First-principles data

Formula & Symmetry & Case & Functional & Result \\
\hline
C2NiTh & Amm2, orthorhombic & - & r²SCAN & ΔH_f -0.32 eV per atom \\
+0.5%-strained H3C–Si(O)(O)–O–Si(O)(O)–OH dimer structure & - & - & VASP (PBE, half hole) & O 1s BE shift 1.46 eV; ΔBE(Si 2p, right atom) 4.07 eV \\
AcCu3Zn2 & P6/mmm, hexagonal & (0001)-oriented surface & r²SCAN & surface formation energy 1.16 J/m² \\
MnNaNi2O6 & R3, rhombohedral & - & r²SCAN+U & max. atomic moment 2.62 μ_B; saturation magnetic polarisation J_s 0.48 T; Fermi-level spin polarization magnitude 100 %; min(E_non-FM) − E_FM 32 meV per magnetic atom \\